With transition-state theory on optB88-vdW//r²SCAN+rVV10 (no better than guessing on published processes), we obtain for the initial uptake of isopropoxodimethylaluminium after the inhibitor (dimethylamino)trimethylsilane (100 Pa; a full layer wherever it stays) on bare Cu(111) versus amorphous Al2O3 with 7.2 OH per nm² (precursor at 10 Pa) (remark: r2SCAN+rVV10 missed its lab check on sticking probabilities; first steps on ideal surfaces, not a film's selectivity; one patch of a glass that a learned potential made; the slab has a lower form; this approach missed its lab check on selectivity) a log10 of the uptake rate on Cu(111) over that on Al2O3 (150 °C) of 5.9.